Simulation summary

DFT (PBE) predicts that filled skutterudite LaCo₄P₁₂ has an enthalpy of formation of -0.6 eV atom⁻¹.

MACE-MPA-0 (machine-learned potential) predicts that tetragonal InAgO (P4₂22, No. 93) has an enthalpy of formation of -0.4 eV atom⁻¹.

rev-vdW-DF2 predicts that Pt2SSe3 (P21/m) has an enthalpy of formation of -0.4 eV atom⁻¹.

LAK predicts that tetragonal CuGeO₂ (P4/nmm, No. 129) (remark: doubtful: it includes the strain energy of another functional's geometry) has an enthalpy of formation of -0.9 eV atom⁻¹.

PBE+D3(BJ) gives Na3Cu5O4 (Cm) (remark: doubtful: it includes the strain energy of another functional's geometry) an enthalpy of formation of -0.8 eV atom⁻¹.

SCAN predicts that orthorhombic ordered Nb₀.₅Ta₀.₅Si₂ (F222, No. 22) (remark: doubtful: it includes the strain energy of another functional's geometry) has an enthalpy of formation of -0.4 eV atom⁻¹.

r2SCAN+rVV10 predicts that Sn4SSe2Te (Pm) (remark: doubtful: it includes the strain energy of another functional's geometry) has an enthalpy of formation of -0.4 eV atom⁻¹.

PBE+D2 gives rhombohedral silver(I) metaphosphate (AgPO₃) (R3m, No. 160) (remark: doubtful: it includes the strain energy of another functional's geometry) an enthalpy of formation of -1.2 eV atom⁻¹.

DFT (PBEsol) gives tetragonal FeCoNi₆ (P4/mmm, No. 123) an enthalpy of formation of 0.0 eV atom⁻¹.

PET-MAD-S 1.6 (machine-learned potential) predicts that cubic LiHgCl₃ (Pm3̄m, No. 221) has an enthalpy of formation of -1.0 eV atom⁻¹.

DFT-LDA gives Ba4HfSnZr2O12 (P4/mmm) (remark: doubtful: it includes the strain energy of another functional's geometry) an enthalpy of formation of -3.6 eV atom⁻¹.

DFT (PBE) gives orthorhombic Cs₂Pb₂Cl₃I₃ (Pmmm, No. 47) an enthalpy of formation of -1.3 eV atom⁻¹.

optB86b-vdW gives Zr3VC2N2 (R3m) (remark: doubtful: it includes the strain energy of another functional's geometry) an enthalpy of formation of -1.3 eV atom⁻¹.

DFT (PBEsol) gives tetragonal Sr₂TiMnO₆ (P4/mmm, No. 123) (remark: not the ground state) an enthalpy of formation of -2.8 eV atom⁻¹.

DFT (PBEsol) gives tetragonal Cu₃Te₂ (P4mm, No. 99) an enthalpy of formation of 0.0 eV atom⁻¹.

DFT-LDA predicts that SrBaHfTiO6 (P4/mmm) (remark: doubtful: it includes the strain energy of another functional's geometry) has an enthalpy of formation of -3.6 eV atom⁻¹.

MACE-MPA-0+D3(BJ) (machine-learned potential) predicts that trigonal ordered SnS₁.₆Se₀.₄ (P3m1, No. 156) has an enthalpy of formation of -0.5 eV atom⁻¹.

DFT (PBE) predicts that orthorhombic TlCoSb (Pna2₁, No. 33) has an enthalpy of formation of 0.2 eV atom⁻¹.

DFT (PBEsol) predicts that tetragonal La₂CoHfO₆ (P4/mmm, No. 123) has an enthalpy of formation of -2.9 eV atom⁻¹.

DFT (PBEsol) gives monoclinic HfPtSe₄ (P2/m, No. 10) (remark: doubtful: it includes the strain energy of another functional's geometry) an enthalpy of formation of -0.8 eV atom⁻¹.

r2SCAN meta-GGA predicts that orthorhombic Cu₂C (Pnnm, No. 58) (remark: doubtful: it includes the strain energy of another functional's geometry) has an enthalpy of formation of 0.8 eV atom⁻¹.

DFT (PBE) predicts that orthorhombic ZnPbPAs (I2₁2₁2₁, No. 24) has an enthalpy of formation of 0.0 eV atom⁻¹.

MACE-MPA-0 (machine-learned potential) gives RuWCN (P63mc) an enthalpy of formation of 0.1 eV atom⁻¹.

PBE+U predicts that tetragonal Gd₂Au₂Al₆Si₃ (I4mm, No. 107) has an enthalpy of formation of -0.4 eV atom⁻¹.

DFT (PBE) gives tetragonal OsFe₂Pt (P4/mmm, No. 123) (remark: doubtful: it includes the strain energy of another functional's geometry) an enthalpy of formation of 0.0 eV atom⁻¹.

DFT-LDA gives a 2D sheet of TaSnS₂Se₂ an enthalpy of formation of -0.6 eV atom⁻¹.

r2SCAN meta-GGA gives KScSn2O6 (Amm2) an enthalpy of formation of -2.2 eV atom⁻¹.

r2SCAN meta-GGA gives hexagonal ordered Si₀.₅Ge₀.₅ (P6₃/mmc, No. 194) an enthalpy of formation of 0.5 eV atom⁻¹.

r2SCAN meta-GGA gives rhombohedral ThAl₂C (R3̄m, No. 166) an enthalpy of formation of 0.1 eV atom⁻¹.

SCAN predicts that cubic AuAg₂Sn (Fm3̄m, No. 225) has an enthalpy of formation of 0.1 eV atom⁻¹.

PBE+U gives tetragonal LiZnVF₆ (P4₂nm, No. 102) an enthalpy of formation of -3.0 eV atom⁻¹.

r2SCAN meta-GGA gives rhombohedral In₃Ga₂P₂As₃ (R3m, No. 160) an enthalpy of formation of -0.4 eV atom⁻¹.